Simulation summary

Within r²SCAN, BiCaLi (Pnma) is found to have a density of 5.44 g/cc, a decomposition energy ΔEd (compound minus competing phases) of -80 meV/atom and a cohesion energy of 2.95 eV per atom.

In the lab, Pa (I4/mmm) shows a cohesive energy of 607 kJ/mol (enthalpy of atomisation at 298.15 K). In the lab, Pa (body-centred tetragonal, I4/mmm) shows a density of 15.37 g/cm³ (293 K, X-ray). Within PBE, Pa (Fm-3m) is found to have a density of 15.18 g/cc, a cohesion energy of 6.96 eV per atom and a DOS(EF) of 1.721 per eV per atom.